First-principles data

compound & system & method & remark & infrared intensity (per cell, summed over both in-plane directions) [km/mol] \\
\hline
α-cristobalite SiO2(101) with a single-silanol density of 4.9 nm⁻² & band of the bend of OH bonded to Hf (mixed with the bend of OH bonded to Hf and Si; one mode per cell) at the reacting site after the step Hf-O-H* + SiCl4 → Hf-O-SiCl3* + HCl (earlier: HfCl4 binds at O-H and loses Cl as HCl, then H2O replaces the grafted group's Cl with OH, releasing HCl (three times)), 1.6 nm² cell & PBEsol & not checked against measurements; another conformer than in r2SCAN+rVV10; a dipole slope is far from the other methods'; the product may have lower forms; less sure, as it couples to atoms that were held; rough, from few k-points & 210 \\